Computed values

gaseous CoF2(OH), name: difluoro(hydroxo)cobalt; ωB97M-V//ωB97X-D3(BJ); GS spin multiplicity: 5
gaseous Ti(OiPr)2⁻, anion of: diisopropoxotitanium; ωB97M-V//ωB97X-D3(BJ); GS spin multiplicity: 2
gaseous Ta(NtBu)F⁻, anion of: (tert-butylimido)fluorotantalum; ωB97M-V//ωB97X-D3(BJ); GS spin multiplicity: 2
gaseous Mo(EtCp)⁻, anion of: (ethylcyclopentadienyl)molybdenum; ωB97M-V//ωB97X-D3(BJ); GS spin multiplicity: 7
gaseous Ir(CO)(N2)⁺, cation of: carbonyl(dinitrogen)iridium; ωB97M-V//ωB97X-D3(BJ); GS spin multiplicity: 3
gaseous Mo(CH3CH(CH3)O)Cl3; ωB97M-V//ωB97X-D3(BJ); GS spin multiplicity: 3
gaseous GeCl2(NH2)⁺, cation of: amidodichlorogermanium; ωB97M-V//ωB97X-D3(BJ); GS spin multiplicity: 1
gaseous W(CO)2(PH3), name: dicarbonyl(phosphine)tungsten; ωB97M-V//ωB97X-D3(BJ); GS spin multiplicity: 1
gaseous Ru(CNMe), name: (methyl isocyanide)ruthenium; ωB97M-V//ωB97X-D3(BJ); GS spin multiplicity: 3
gaseous TaOBr2⁺, cation of: dibromooxotantalum; ωB97M-V//ωB97X-D3(BJ); GS spin multiplicity: 1
gaseous TaF3(NH2)⁺, cation of: amidotrifluorotantalum; ωB97M-V//ωB97X-D3(BJ); GS spin multiplicity: 1
gaseous ReOF, name: fluorooxorhenium; ωB97M-V//ωB97X-D3(BJ); GS spin multiplicity: 3
gaseous RuF(CO)3⁻, anion of: tricarbonylfluororuthenium; ωB97M-V//ωB97X-D3(BJ); GS spin multiplicity: 1
gaseous Ir(cyclo[C(CHCH3)CHCHCHCH])(chd), chd: 1,3-cyclohexadiene; ωB97M-V//ωB97X-D3(BJ); GS spin multiplicity: 2
gaseous MoCl4(OEt)⁻, anion of: tetrachloro(ethoxo)molybdenum; ωB97M-V//ωB97X-D3(BJ); GS spin multiplicity: 3
gaseous Co(O)H⁺, rearranged, cation of: hydridooxocobalt; ωB97M-V//ωB97X-D3(BJ); GS spin multiplicity: 4
gaseous NiCl2(OH2)⁻, in loosely held pieces, anion of: aquadichloronickel; ωB97M-V//ωB97X-D3(BJ); GS spin multiplicity: 2
gaseous Mo(CH2CHCHCH2)3; ωB97M-V//PBE0-D3(BJ); ground-state spin degeneracy, 2S+1: 1
gaseous MoBr2⁺, cation of: molybdenum dibromide; ωB97M-V//ωB97X-D3(BJ); GS spin multiplicity: 4
gaseous Cr(C6H6)2; ωB97M-V//PBE0-D3(BJ); multiplicity of the most stable spin state: 1
gaseous Ir(CO)3; ωB97M-V//ωB97X-D3(BJ); GS spin multiplicity: 2
gaseous CHBr2⁻, anion of: dibromomethyl radical; ωB97M-V//ωB97X-D3(BJ); GS spin multiplicity: 1
gaseous Mn(allyl)2⁺, rearranged, cation of: bis(allyl)manganese; ωB97M-V//ωB97X-D3(BJ); GS spin multiplicity: 5
gaseous ZrClBr, name: bromochlorozirconium; ωB97M-V//ωB97X-D3(BJ); GS spin multiplicity: 3
gaseous TaCl2(OEt), name: dichloro(ethoxo)tantalum; ωB97M-V//ωB97X-D3(BJ) (remark: spin-contaminated); GS spin multiplicity: 1
gaseous Cr(CO)2⁺, cation of: dicarbonylchromium; ωB97M-V//ωB97X-D3(BJ); GS spin multiplicity: 6
gaseous MoF3Cl⁻, anion of: chlorotrifluoromolybdenum; ωB97M-V//ωB97X-D3(BJ); GS spin multiplicity: 4
gaseous GaH(OtBu)⁻, anion of: (tert-butoxo)hydridogallium; ωB97M-V//ωB97X-D3(BJ); GS spin multiplicity: 1
gaseous RuOBr2⁺, cation of: dibromooxoruthenium; ωB97M-V//ωB97X-D3(BJ); GS spin multiplicity: 2
gaseous In(allyl)Me⁻, anion of: (allyl)(methyl)indium; ωB97M-V//ωB97X-D3(BJ) (remark: a structure keeps a stray imaginary mode); GS spin multiplicity: 1
gaseous PHBr⁺, cation of: bromohydridophosphorus; ωB97M-V//ωB97X-D3(BJ); GS spin multiplicity: 1
gaseous AlCl2(PH3)⁻, in loosely held pieces, anion of: dichloro(phosphine)aluminium; ωB97M-V//ωB97X-D3(BJ); GS spin multiplicity: 1